Within the learned potential PET-OMATPES, at its own relaxed structure and not DFT's, FeTlCs₂O₄ (C222₁, orthorhombic) is found to have a MLIP-relaxed volume of 20.61 Å3/atom, a MLIP formation energy (MLIP-relaxed structures) of -1.372 eV/atom and a ΔE_MLIP vs. competing phases (all phases MLIP-relaxed) of 15 meV atom⁻¹. Ti₂Sr₇O₁₁ (I4/mmm, tetragonal) was studied in r2SCAN meta-GGA, where its heat of formation equals -3.2 eV/atom.